Simulation summary

An In atom (bonded to 6 O; 3.97 Å from the defect) at interstitial H (charge -1; as a hydroxyl; nearest metals Ga at 2.4 Å, In at 2.7 Å, Ga at 3.0 Å, Ga at 3.3 Å and Ga at 3.4 Å) in amorphous In-Ga-Zn-O (In:Ga:Zn = 1:4:1) was studied in r²SCAN (remark: such values missed their lab check, which had only other elements; a learned potential made the glass; metals trap two of the electrons, and in HSE06 such forms are almost never as stable as charge +1; includes a lasting rearrangement of the glass), where its QCC C_Q for In-115 equals -146 MHz and its quadrupole asymmetry parameter η equals 0.79. Within r2SCAN-D4/SMD//B3LYP-D4, the oxidation of the Si-Si bond in the silicon cluster model SiH2(SiH3)-SiH3 by H2O2 in aqueous solution (with 4 extra water molecules treated explicitly, 1 mol L⁻¹ etchant, oxidation via a multistep mechanism) (remark: this method missed its lab check; the change with temperature is unreliable) is found to have a log10 k (Eyring, per bond, k in s⁻¹, 80 °C, 1 M etchant) of -1.2. Within r2SCAN+rVV10, O3 on a fluorinated bixbyite Y2O3(111) slab with 9.3 surface F per nm² (undissociated, 0.52 molecules/nm²) (remark: not checked against measurements; the gap nearly closes, so it's sensitive to the cell and method; one of several forms of this termination) is found to have an adsorption energy, defined as E(adsorbate/surface) − E(surface) − E(free adsorbate) of -0.90 eV. Within r2SCAN molecular dynamics, the recoil ejection of HfCl from the surface of rearranged form of bare monoclinic HfO2(001), then modified (added HCl: 5.7 per nm²) (kick along the outward normal to the group HfCl as a whole, which has 5 Hf-O and 1 Hf-Cl bonds to the surface and whose Hf lies 2.21 Å below the highest atom, 1.06 nm² cell at 0 K, one trajectory after a recoil of 15.44 eV, the departing fragment being the kicked atoms with any ligands that hung on them, less any that have broken away) (remark: may be off, as the trajectory didn't conserve energy well) is found to have a largest surface-ward force on the departing fragment of 5.93 eV/Å and a rise of the departing fragment at the peak restoring force of 0.59 Å. Within rev-vdW-DF2, cleavage of CO2* into CO* and O* on Mo(321) with 9.0 CO per nm² preadsorbed (A = 1.11 nm²) (remark: not checked against measurements; the layer rearranges into a higher form than its reference, and a lower one may exist; the surface itself rearranges; the layer rearranges into a lower form than its reference; the layer has a lower arrangement that the search missed; the search may have missed a lower arrangement of the layer) is found to have a ΔrE for separately adsorbed species of -0.80 eV. The band of the bend of CH bonded to two C and Ru (the 6th highest in wavenumber of 7 such; 2 modes per cell) at the reacting site after the step Ru(chd)(CO)3 → Ru(chd)(CO)2* + CO (chd = 1,3-cyclohexadiene) on β-Si3N4(0001) with 6.0 NH2/nm² and 6.0 NH/nm² (simulation cell of 1.5 nm²) was studied in GGA-PBEsol (remark: not checked against measurements; the product may have lower forms), where its out-of-plane IR intensity per cell equals 0.6 km/mol. a 3-atom Mn cluster on Ag(111) (lowest form found, unreacted with the surface) was studied in r2SCAN+rVV10 (remark: this method missed its lab check), where its binding energy per atom relative to isolated adatoms (positive = bound) equals 0.34 eV, its energy cost of splitting off one atom as an isolated adatom equals 0.76 eV and its average energy per atom needed to remove all atoms of the cluster from the surface to vacuum as free atoms equals 2.35 eV. Within r2SCAN+rVV10, the band of the O-H stretch of OH bonded to Si (one mode per cell) at the reacting site after the step Hf-O-H* + TiCl4 → Hf-O-TiCl3* + HCl (earlier: HfCl4 binds at O-H and loses Cl as HCl, then H2O replaces the grafted group's Cl with OH, releasing HCl (three times)) on low-cristobalite SiO2(101) (single-silanol coverage: 4.9 nm⁻²) (simulation cell of 1.6 nm²) (remark: such values missed their lab check in r2SCAN+rVV10; the product may have lower forms) is found to have a harm. freq. of 3817 cm^-1, a fundamental frequency in the Morse oscillator model of 3630 cm^-1 and a harmonic wavenumber with deuterium substituted for hydrogen of 2780 cm^-1.